Simulation summary

- orthorhombic BaAu2P4 (011) grown on tetragonal La2Pd2O5 (100): r²SCAN+rVV10 work of separation (WoS) 1.32 J m-2, closest atomic contact across the interface 1.61 Å, interface dipole 1.63 eV
- fluorite-type NiSi2 (110) with a Co (0001) overlayer: r²SCAN+rVV10 (remark: this method failed its lab check) interfacial cleavage energy 3.99 J m-2, Wad (capped at 2γ_metal) 3.99 J m-2, angle of contact 55 °
- InAs0.75Sb0.25/InAs0.75P0.25 heterostructure on a (001) GaSb substrate: HSE06 + spin-orbit coupling conduction band offset (InAs0.75P0.25 relative to InAs0.75Sb0.25) 0.054 eV, valence band offset (InAs0.75Sb0.25 relative to InAs0.75P0.25) 0.323 eV, calculated band gap of InAs0.75Sb0.25 0.059 eV, calculated band gap of InAs0.75P0.25 0.435 eV
- Cu (100)/monolayer antimonene contact: r²SCAN+rVV10 with HSE06 band edges (remark: this method failed a lab check: a barrier's change between two contacts, against spectra) Schottky barrier height for electrons 0.759 eV, Schottky barrier height for holes 0.71 eV